Simulation summary

r2SCAN run on monoclinic gallium oxide, tellurium atom occupying an oxygen lattice site, charge +2, on the O site with 3 Ga at 1.84 to 1.94 Å, atom: Ga with 5 O at 1.91 to 2.15 Å and 1 Te at 2.53 Å, 2.5 Å from the defect finished: Ga Bader charge q (ground state) = 1.81 e, Δq_Bader(Ga) relative to the pristine bulk = -0.19 e